Simulation summary

surface reaction SiCl2N(CH3)2_ads → N(CH3)2_ads + SiCl2_ads on Mo5Si3(110), Si termination
functional: RPBE//rev-vdW-DF2
activation barrier relative to the adsorbed reactant: 0.36 eV

CHC(ads) → C2(ads) + H(ads) on Ru(10-15) at an O precoverage of 8.9 nm⁻², surface cell area 1.35 nm²
functional: RPBE//rev-vdW-DF2
remark: the layer rearranges into a higher form than its reference, and a lower one may exist; the search may have missed a lower arrangement of the layer
activation barrier relative to the adsorbed reactant: 0.93 eV
reverse activation barrier from the separately adsorbed products: 0.24 eV
difference in gas-referenced transition-state energy between the covered and clean surfaces (covered − clean): 1.11 eV

MoO2Br2(ads) → MoOBr2(ads) + O(ads) on Mo(321) at a H precoverage of 10.8 nm⁻², surface cell area 1.11 nm²
functional: RPBE//rev-vdW-DF2
remark: it may split as it lands; a ligand has nearly left the adsorbed molecule; further bonds break past the saddle
activation barrier relative to the adsorbed reactant: 0.49 eV

copper–ligand dissociation step Cu(CH3CH(CH2)CH3)* → Cu* + CH3CH(CH2)CH3* on the Al/Cu-terminated θ-CuAl2(101) slab
functional: RPBE//rev-vdW-DF2
remark: a bond is so stretched that an adsorbate may be little more than its pieces; the surface itself rearranges; only an estimate, as no saddle converged; the top lies below the separated reactants or products
activation barrier relative to the adsorbed reactant: -0.15 eV

Hf(NH3)I(ads) → Hf(NH2)I(ads) + H(ads) on HfN(100) with mixed Hf/N termination
functional: optB88-vdW//rev-vdW-DF2
remark: the same calculation in rev-vdW-DF2 missed its lab check; the barrier may be too low, as DFT didn't follow the whole path
activation barrier relative to the adsorbed reactant: 0.40 eV

CHCC(O)CHCHCC* fragmentation step giving CCCHCHCO* + CHC* on an Rh(100) slab
functional: optB88-vdW//rev-vdW-DF2
remark: the same calculation in rev-vdW-DF2 missed its lab check
activation barrier relative to the adsorbed reactant: 0.79 eV

the reaction SiHCl3* → SiHCl2* + Cl* on Si-terminated tetragonal MoSi2(112) precovered with 4.0 N(CH3)2 per nm², 1.24 nm² cell
functional: rev-vdW-DF2
remark: this method missed its lab check on clean surfaces' barriers; the barrier may be too low, as DFT didn't follow the whole path
activation barrier relative to the adsorbed reactant: 1.07 eV
reverse activation barrier from the separately adsorbed products: 1.49 eV
ETS relative to the gas-phase reactant: 0.76 eV

decomposition of Si3H8* to SiH3SiH2SiH2* + H* over silicon-terminated tetragonal WSi2(112) with preadsorbed fluorine (14.5 atoms/nm²), surface cell area 1.24 nm²
functional: RPBE//rev-vdW-DF2
remark: the surface itself rearranges; the layer rearranges into a lower form than its reference; the layer has a lower arrangement that the search missed; counts from the reactant's rearranged layer; the top may be too high, as its layer is in a higher form than the reactant's; may include a further rebuilding of the surface; the reactant is unbound in this method, so this means little
activation barrier relative to the adsorbed reactant: 2.32 eV

the reaction Si2H6* → SiH3SiH2* + H* on Si-terminated Mo3Si(110) precovered with 17.7 F per nm², 1.35 nm² cell
functional: RPBE//rev-vdW-DF2
remark: the surface itself rearranges; it may split as it lands; the layer rearranges into a higher form than its reference, and a lower one may exist; the reactant is unbound in this method, so this means little
activation barrier relative to the adsorbed reactant: 3.36 eV

the reaction RuCl2(CO)3* → RuCl(CO)3* + Cl* on Ru/Si-terminated CsCl-type RuSi(110) precovered with 3.1 N(CH3)2 per nm², 0.97 nm² cell
functional: RPBE//rev-vdW-DF2
remark: the surface itself rearranges; the barrier may be too high, as the path starts above the reactants' lowest state
activation barrier relative to the adsorbed reactant: 1.07 eV

*Mo(NH2)(HI)I2 → *Mo(NH2)I2 + *HI on β-Mo2N(001) (Mo/N-terminated)
functional: optB88-vdW//rev-vdW-DF2
remark: the same calculation in rev-vdW-DF2 missed its lab check; close to its periodic image, so may depend on the cell's size
activation barrier relative to the adsorbed reactant: 0.28 eV

the reaction SiH3CH3* → CH3* + SiH3* on W(110)
functional: rev-vdW-DF2
remark: this method missed its lab check; it probably has a faster way to split
activation barrier relative to the adsorbed reactant: 1.06 eV
ETS relative to the gas-phase reactant: -1.78 eV

reaction CHC* → CH* + C* on Al-terminated D023-ZrAl3(110)
functional: RPBE//rev-vdW-DF2
remark: the saddle has no imaginary mode on a rigid slab
activation barrier relative to the adsorbed reactant: 1.29 eV

the reaction Ta(NH3)(Cp)* → Ta(Cp)* + NH3* on N-terminated ε-TaN(10-11)
functional: r²SCAN+rVV10//rev-vdW-DF2
remark: the same calculation in rev-vdW-DF2 missed its lab check; the barrier may be far too high, as the path may not begin at the reactant's lowest pose
activation barrier relative to the adsorbed reactant: 0.86 eV

OC(O)CC(O)O* fragmentation step giving CC(O)O* + CO2* on an Pt(111) slab
functional: RPBE//rev-vdW-DF2
activation barrier relative to the adsorbed reactant: 0.72 eV

hydrogen transfer from SiHCH3* to the Sc/Si-terminated ScSi(010) surface (c < a < b axis convention) to give SiCH3* and H*
functional: rev-vdW-DF2
remark: this method missed its lab check
activation barrier relative to the adsorbed reactant: 0.44 eV